Compound, Symmetry, System, Method, Remark, Largest spin moment on one atom [μB]
monoclinic ordered Cd0.25Mg0.75F2, "C2/m, #12", "O_F (site 3 of 3), x_O = 6.25%", r²SCAN, doubtful, 0.751